First-principles data

Crystal  Space group  System  Functional  Remark  Result
rhombohedral Co₃GaSnS₂  No. 166  aluminum replacing gallium, 1 in 4  PBE  -  theoretical gap between filled and empty levels 0.039 eV
monoclinic ZnSnO₃  No. 12  nitrogen replacing oxygen (next to 2 Sn and 1 Zn), 16.7% N  HSE06@PBE  -  theoretical gap between filled and empty levels 1.419 eV; net spin moment of the cell 1 μB; largest spin moment on one atom 0.280 μB
orthorhombic MgCdS₂O₈  No. 38  nitrogen replacing oxygen (site 2 of 4), 6.25% N  HSE06@PBE  -  theoretical gap between filled and empty levels 2.973 eV; net spin moment of the cell 1 μB; largest spin moment on one atom 0.274 μB
tetragonal KCdSb  No. 129  germanium replacing antimony, 1 in 8  TPSS  -  theoretical gap between filled and empty levels 0.000 eV
orthorhombic Ca₂Sn  No. 62  strontium replacing calcium (4-fold site), 1 in 16  revPBE  -  theoretical gap between filled and empty levels 0.000 eV
triclinic GaAl₂AsSb₂  No. 1  neutral aluminum vacancy (site 1 of 4), 24-atom cell  r2SCAN  -  theoretical gap between filled and empty levels 0.000 eV
In6PAs5  P2  Si substituting for As (site 3 of 3), 1 in 10  PBEsol  -  theoretical gap between filled and empty levels 0.000 eV
triclinic Bi₂V₂O₇Cl  No. 1  close pair  PBE0  -  theoretical gap between filled and empty levels 3.022 eV; net spin moment of the cell 2 μB; largest spin moment on one atom 1.414 μB
trigonal Al₃P₂As  No. 156  neutral interstitial copper atom, 24-atom cell  HSE06  -  theoretical gap between filled and empty levels 0.000 eV
trigonal HfZrSe₄  No. 164  antimony replacing selenium (next to 3 Hf), 1 in 16  PBE  -  theoretical gap between filled and empty levels 0.000 eV
trigonal Hg₃Zn₃STe₅  No. 156  -  rSCAN  -  theoretical gap between filled and empty levels 0.000 eV
CGeSi14  P-42m  P substituting for Si (site 4 of 5), 1 in 28  WC  -  theoretical gap between filled and empty levels 0.000 eV
In3Ga2AlN6  Cm  neutral Ga interstitial, 36-atom cell  AM05  -  theoretical gap between filled and empty levels 0.000 eV
monoclinic GeSi₅N₈  No. 6  oxygen replacing nitrogen (site 1 of 8), 6.25% O  GFN1-xTB (tight binding)  -  theoretical gap between filled and empty levels 0.000 eV
trigonal La₂O₃  No. 164  nitrogen replacing oxygen (6-fold site), under -1% of biaxial strain in the (0001) plane, 1 in 18  PBE0@PBE  -  theoretical gap between filled and empty levels 2.591 eV; net spin moment of the cell 1 μB; largest spin moment on one atom 0.271 μB
trigonal WMoSTe₃  No. 156  neutral tellurium vacancy (site 3 of 3), 24-atom cell  rVV10  doubtful: the moment doesn't fit the electron count, so bands are partly filled on this k-mesh  theoretical gap between filled and empty levels 0.000 eV